Calculated properties

## Co2Ni2Cu3 (Imm2, no. 44), uniaxial strain ε = -0.5% along [001]
DFT (PBEsol) results
volume: 10.8 Å³ per atom

## HfPd4Ga3 (R-3m, no. 166)
DFT (PBEsol) results
lowest optical phonon at the zone centre (negative if imaginary): 48.03 cm⁻¹
reflectance at 589 nm: 52.48 %
refractive index at 589 nm: 2.808
extinction coefficient at 589 nm: 3.022
refractive index at 193 nm: 1.967
extinction coefficient at 193 nm: 2.187

## Pb5CdSn2Se8 (Cm, no. 8)
N12 results
volume: 27.7 Å³ per atom

## IrPd2NiSi4 (Pm, no. 6)
DFT (r2SCAN) results
mean distance from the Ir site to its 6 nearest neighbours: 2.457 Å

## In5GaAlN7 (R3m, no. 160)
PET-MAD-S 1.6 (machine-learned potential) results
lowest optical phonon at the zone centre (negative if imaginary): 60.67 cm⁻¹

## FePdNi (I4mm, no. 107)
mBEEF results
energy of formation: -0.12 eV per atom

## CdIn2GeP4 (I-42m, no. 121)
MACE-MPA-0 (machine-learned potential) results
remark: without LO-TO splitting
top optical phonon: 323 cm⁻¹

## MgLaPt2Al2 (P-3m1, no. 164)
SCAN+rVV10 results
energy of formation: -1.20 eV per atom

## WMnFeGa (P4222)
AM05 results
energy of formation: -0.13 eV per atom

## PbLaN (P4/nmm)
SevenNet-0 (machine-learned potential) results
lowest optical phonon at the zone centre (negative if imaginary): 17.09 cm⁻¹

## Sn3Ga (Pm-3m), on the lattice of Cu3Ga
MACE-MPA-0 (machine-learned potential) results
elastic constant C11: -48.28 GPa
elastic constant C12: -802.1 GPa
elastic constant C44: -359.8 GPa

## AuZnI3 (C2/m, no. 12), keeping the InZnI3 lattice
HSEsol results
remark: doubtful: a control may not isolate what it is meant to, or may not be quite as described
onset of strong absorption (10 per μm): 3.424 eV
reflectance at 589 nm: 14.44 %
refractive index at 589 nm: 2.226
extinction coefficient at 589 nm: 0.000
refractive index at 193 nm: 2.090
extinction coefficient at 193 nm: 1.270